{"formula": "TaW3N4", "sg": "P-6m2", "case": "(11-20) surface, 5.7 Å film", "xc": "r²SCAN", "γ_surf [J/m²]": 2.09}
{"formula": "Eu2CN2Cl2", "sg": "C2/m", "case": "(010) surface, 10.3 Å film", "xc": "r²SCAN", "γ_surf [J/m²]": 0.50}
{"formula": "tetragonal Al₂SiS", "sg": "I4̄2d, tetragonal", "case": "(110) surface plane, d_slab = 15.7 Å", "xc": "SCAN+rVV10", "remark": "doubtful: it includes the strain energy of another functional's geometry", "γ_surf [J/m²]": 0.95}
{"formula": "rhombohedral BaRh₂Zn", "sg": "R3m, rhombohedral", "case": "(112̄0) surface plane, d_slab = 8.7 Å", "xc": "PBEsol", "γ_surf [J/m²]": 1.27}
{"formula": "Ag2Al", "sg": "C2/c", "case": "(001) surface, 11.5 Å film", "xc": "r2SCAN+rVV10", "γ_surf [J/m²]": 1.12}
{"formula": "Mn3Co", "sg": "I4/mmm", "case": "(100) surface, 5.2 Å film", "xc": "MACE-MPA-0 (machine-learned potential)", "γ_surf [J/m²]": 2.47}
{"formula": "trigonal Ru₃Pt₂Ni", "sg": "P3m1, trigonal", "case": "(112̄0) surface plane, d_slab = 8.1 Å", "xc": "HSE06", "remark": "doubtful: it includes the strain energy of another functional's geometry", "γ_surf [J/m²]": 2.70}
{"formula": "YZnNiGe2", "sg": "I-4m2", "case": "(100) surface, 4.0 Å film", "xc": "PBEsol", "γ_surf [J/m²]": 1.38}
{"formula": "epsilon-Au₃In", "case": "(001) surface plane, d_slab = 5.1 Å", "xc": "r²SCAN", "γ_surf [J/m²]": 0.53}
{"formula": "tetragonal HfTa₃WC₅", "sg": "I4mm, tetragonal", "case": "(110) surface plane, d_slab = 4.5 Å", "xc": "HSE06", "remark": "doubtful: it includes the strain energy of another functional's geometry", "γ_surf [J/m²]": 1.76}
{"formula": "cubic MgIrRhAl", "sg": "F4̄3m, cubic", "case": "(110) surface plane, d_slab = 6.4 Å", "xc": "PET-OMat-S (machine-learned potential)", "γ_surf [J/m²]": 1.83}
{"formula": "tetragonal BiNbO₄", "sg": "I4₁/a, tetragonal", "case": "(001) surface plane, d_slab = 8.4 Å", "xc": "HSE06", "γ_surf [J/m²]": 0.51}
{"formula": "FeIr2Pt", "sg": "I-4m2", "case": "(100) surface, 7.6 Å film", "xc": "HISS", "remark": "doubtful: it includes the strain energy of another functional's geometry", "γ_surf [J/m²]": 2.67}
{"formula": "rhombohedral SrAu₆Ge", "sg": "R3̄m, rhombohedral", "case": "(112̄0) surface plane, d_slab = 10.3 Å", "xc": "WC", "remark": "doubtful: it includes the strain energy of another functional's geometry", "γ_surf [J/m²]": 1.09}
{"formula": "tetragonal Ti₃Ru₂Au", "sg": "P4/mmm, tetragonal", "case": "(101) surface plane, d_slab = 11.6 Å", "xc": "r²SCAN", "γ_surf [J/m²]": 2.30}
{"formula": "monoclinic La₃Pt₄Ge₂", "sg": "C2/m, monoclinic", "case": "(010) surface plane, d_slab = 4.3 Å", "xc": "HSE06", "remark": "doubtful: it includes the strain energy of another functional's geometry", "γ_surf [J/m²]": 1.08}
{"formula": "tetragonal Ti₃CN₂", "sg": "P4/nmm, tetragonal", "case": "(100) surface plane, d_slab = 4.5 Å", "xc": "r²SCAN", "γ_surf [J/m²]": 3.43}
{"formula": "CdHg4S2Se3", "sg": "Imm2", "case": "(100) surface, 8.5 Å film", "xc": "PBEsol", "γ_surf [J/m²]": 0.23}
{"formula": "rhombohedral Ba₂CuZn", "sg": "R3m, rhombohedral", "case": "(112̄0) surface plane, d_slab = 6.7 Å", "xc": "MACE-MPA-0 (machine-learned potential)", "γ_surf [J/m²]": 0.37}
{"formula": "Cr4Ni", "sg": "Fmmm", "case": "(001) surface, 9.9 Å film", "xc": "HSE06", "remark": "doubtful: it includes the strain energy of another functional's geometry", "γ_surf [J/m²]": 3.76}
{"formula": "CuBiSF2", "sg": "Cmcm", "case": "(110) surface, 14.7 Å film", "xc": "HSE06", "γ_surf [J/m²]": 0.18}
{"formula": "tetragonal K₂CdSnS₄", "sg": "I4̄, tetragonal", "case": "(100) surface plane, d_slab = 18.1 Å", "xc": "HSE06", "γ_surf [J/m²]": 0.23}
{"formula": "hexagonal LiBa₂AgP₂", "sg": "P6̄m2, hexagonal", "case": "(112̄0) surface plane, d_slab = 8.9 Å", "xc": "r2SCAN+D3(BJ)-ATM+SOC", "remark": "doubtful: it includes the strain energy of another functional's geometry", "γ_surf [J/m²]": 0.89}
{"formula": "Ti4Pt5Zn", "sg": "P4/mmm", "case": "(110) surface, 7.9 Å film", "xc": "HSE06", "remark": "doubtful: it includes the strain energy of another functional's geometry", "γ_surf [J/m²]": 2.10}